First-principles data

Compound, Symmetry, Theory, Result
At2 H1 Np1, "R3m, rhombohedral", r²SCAN+rVV10, number of electrons in occupied 6p states per At atom 5.1; centroid of the occupied At 6p PDOS (E_VBM = 0) -2.53 eV
Ag5 Al4 Zn2, "C2/m, monoclinic", r²SCAN, number of electrons in occupied 4d states per Ag atom 9.8; Ag 4d-band center vs. EF (occupied states) -5.53 eV; number of electrons in occupied 3d states per Zn atom 10; Zn 3d-band center vs. EF (occupied states) -8.00 eV; number of electrons in occupied 3p states per Al atom 2.6; Al 3p-band center vs. EF (occupied states) -3.84 eV
Cl6 Rb1 Sn1 Tl1, "P3̄1c, trigonal", r²SCAN+rVV10, number of electrons in occupied 4p states per Rb atom 6.0; centroid of the occupied Rb 4p PDOS (E_VBM = 0) -8.78 eV; number of electrons in occupied 6s states per Tl atom 2.0; centroid of the occupied Tl 6s PDOS (E_VBM = 0) -2.84 eV; number of electrons in occupied 6p states per Tl atom 0.7; number of electrons in occupied 5s states per Sn atom 1.1
WP2, Cmc21, r²SCAN, number of electrons in occupied 5d states per W atom 5.2; W 5d-band center vs. EF (occupied states) -3.48 eV; number of electrons in occupied 3p states per P atom 3.4; P 3p-band center vs. EF (occupied states) -4.87 eV
Ca2 Na3 S6 Ta1, "C2/m, monoclinic", r²SCAN, number of electrons in occupied 5d states per Ta atom 3.4; number of electrons in occupied 3p states per S atom 5.1; centroid of the occupied S 3p PDOS (E_VBM = 0) -1.70 eV
Ga1 Ni9 Zr2, "P4/mmm, tetragonal", r²SCAN, number of electrons in occupied 4d states per Zr atom 3.3; Zr 4d-band center vs. EF (occupied states) -3.12 eV; number of electrons in occupied 3d states per Ni atom 8.9; Ni 3d-band center vs. EF (occupied states) -1.96 eV; number of electrons in occupied 4s states per Ga atom 1.3; Ga 4s-band center vs. EF (occupied states) -7.46 eV
Co1 Hf1 In1 Rh1, "F4̄3m, cubic", r²SCAN, number of electrons in occupied 5d states per Hf atom 3.0; Hf 5d-band center vs. EF (occupied states) -2.74 eV; number of electrons in occupied 3d states per Co atom 7.8; Co 3d-band center vs. EF (occupied states) -2.17 eV; number of electrons in occupied 4d states per Rh atom 8.3; Rh 4d-band center vs. EF (occupied states) -2.88 eV
YScAgIn, F-43m, r²SCAN, number of electrons in occupied 5s states per In atom 1.2; In 5s-band center vs. EF (occupied states) -5.95 eV; number of electrons in occupied 5p states per In atom 2.9; In 5p-band center vs. EF (occupied states) -1.98 eV
N1 S2 Y4, "R3̄m, rhombohedral", r²SCAN, number of electrons in occupied 4d states per Y atom 1.8; Y 4d-band center vs. EF (occupied states) -2.73 eV; number of electrons in occupied 2p states per N atom 4.2; N 2p-band center vs. EF (occupied states) -3.76 eV; number of electrons in occupied 3p states per S atom 4.7; S 3p-band center vs. EF (occupied states) -5.11 eV
C₁₄H₂₈N₄O₁₈S₂V₂, "P1̄, triclinic", r²SCAN+rVV10, number of electrons in occupied 2p states per C atom 2.4; centroid of the occupied C 2p PDOS (E_VBM = 0) -6.22 eV; number of electrons in occupied 2p states per O atom 4.7; centroid of the occupied O 2p PDOS (E_VBM = 0) -4.36 eV; number of electrons in occupied 3p states per S atom 1.2; centroid of the occupied S 3p PDOS (E_VBM = 0) -7.22 eV
Cu4 Ge1 Ni15, "P4/mmm, tetragonal", r²SCAN, number of electrons in occupied 3d states per Ni atom 8.9; Ni 3d-band center vs. EF (occupied states) -1.98 eV; number of electrons in occupied 3d states per Cu atom 9.7; Cu 3d-band center vs. EF (occupied states) -3.09 eV; number of electrons in occupied 4s states per Ge atom 1.5; Ge 4s-band center vs. EF (occupied states) -9.99 eV
Bi1 In1 Mg2, "P4/mmm, tetragonal", r²SCAN+rVV10, number of electrons in occupied 6p states per Bi atom 4.0; Bi 6p-band center vs. EF (occupied states) -3.23 eV
O6 Rh2 Ru1, "P4₂/mnm, tetragonal", r²SCAN, number of electrons in occupied 4d states per Rh atom 7.0; Rh 4d-band center vs. EF (occupied states) -3.36 eV; number of electrons in occupied 4d states per Ru atom 5.8; Ru 4d-band center vs. EF (occupied states) -3.69 eV; number of electrons in occupied 2p states per O atom 4.8; O 2p-band center vs. EF (occupied states) -4.71 eV
As2 Ge2 O7, "P1̄, triclinic", r²SCAN, number of electrons in occupied 4p states per As atom 1.6; centroid of the occupied As 4p PDOS (E_VBM = 0) -3.61 eV; number of electrons in occupied 2p states per O atom 5.0; centroid of the occupied O 2p PDOS (E_VBM = 0) -2.96 eV
Bi2 Sc3 Se1, "C2/m, monoclinic", r²SCAN+rVV10, number of electrons in occupied 4p states per Se atom 4.8; Se 4p-band center vs. EF (occupied states) -5.06 eV
C₁₀H₁₀N₂O₈, "P1̄, triclinic", r²SCAN+rVV10, number of electrons in occupied 2p states per N atom 3.3; centroid of the occupied N 2p PDOS (E_VBM = 0) -4.97 eV